Simulation summary

[r2SCAN+rVV10] Cs2AgCdCl5 in Cmc21: volume = 30.8 Å³/atom
[r²SCAN] Ga2HfPd in Pnma: field gradient Vzz (Hf) = -4.96 ×10²¹ V/m², field gradient's asymmetry (Hf) = 0.19, quadrupole coupling size (Hf) = 404 MHz, highest NQR line (Hf) = 86.3 MHz, field gradient Vzz (Pd) = -2.37 ×10²¹ V/m², field gradient's asymmetry (Pd) = 0.71
[r2SCAN+U] Ca3Fe7O24Si6 in P1: elastic constant (C45) = -6.8 GPa, elastic constant (C46) = -0.3 GPa, elastic constant (C56) = 0.1 GPa
[r²SCAN] Ba3Ir4Sn16 in I4/mmm: electrons per atom (filled shells, Ba 5p) = 6.0, band centre from the Fermi level (filled shells, Ba 5p) = -14.21 eV, electrons per atom (filled shells, Ir 5d) = 8.2, band centre from the Fermi level (filled shells, Ir 5d) = -2.76 eV, electrons per atom (filled shells, Sn 5s) = 1.5, band centre from the Fermi level (filled shells, Sn 5s) = -7.33 eV
[r²SCAN] Be3F9KZn in P-6c2: shear modulus = 23.9 GPa, Young's modulus = 62.3 GPa, Poisson ratio = 0.30, density = 2.79 g/cm³, hydrostatic bulk modulus = 52.9 GPa, universal anisotropy index = 0.02
[r²SCAN] AgAuPt2 in C2/m: colour CIELAB (L*) = 83, colour CIELAB (a*) = 1, colour CIELAB (b*) = 5, colour CIELAB (C*) = 5
[r²SCAN] PaH2Te in Pmmn: interband ε2 (3 eV) = 16, interband ε2 (5 eV) = 12
[r2SCAN+rVV10] BiSiSe3 in R-3: distance to the next valence band = 1.05 eV
[r2SCAN shifted to the HSE06 gap] zircon-type scandium vanadate: refractive index at 589 nm (across c) = 2.16, refractive index at 589 nm (along c) = 2.34
[r²SCAN] Ag5BS4 in Pmmn: interband onset = 1.01 eV, sunlight absorbed by an opaque piece = 70 %, daylight through a 10 nm film = 54 %, width of hyperbolic range = 0.00 eV, mean interband ε2 from 800 to 2500 nm = 1.6
[r2SCAN+rVV10] Cs5IP2 in I4/mcm: nearest neighbours (P–P) = 2.30 Å, nearest neighbours (Cs–P) = 3.44 Å, nearest neighbours (Cs–I) = 3.90 Å
[r²SCAN] AuNa2 in I4/mcm: absorption of a small sphere in water (400 to 700 nm) = 57 μm²/μm³, absorption of a small sphere in water (700 to 1350 nm) = 4.1 μm²/μm³
[r2SCAN+rVV10] Dy5Sb3 in P63/mcm: elastic constant (C11) = 143 GPa, elastic constant (C12) = 62.4 GPa, elastic constant (C13) = 35.3 GPa, elastic constant (C33) = 132 GPa, elastic constant (C44) = 40.8 GPa
[HSE06] CaFe2O4-type BaLa2O4: theoretical band gap = 4.54 eV
[r²SCAN] Al7Cr in Fm-3m: formation energy = -0.06 eV/atom [lab value: Al7Cr (θ, C2/m): formation enthalpy -107 kJ/mol]
[r²SCAN] NiPt2Zr in I4/mmm: plasma frequency = 4.12 eV, rms Fermi velocity = 4.69 ×10⁵ m/s, resistivity times mean free path = 15.2 ×10⁻¹⁶ Ω m², lowest plasma frequency = 4.11 eV, highest plasma frequency = 4.12 eV, resistivity times mean free path along best axis = 15.0 ×10⁻¹⁶ Ω m²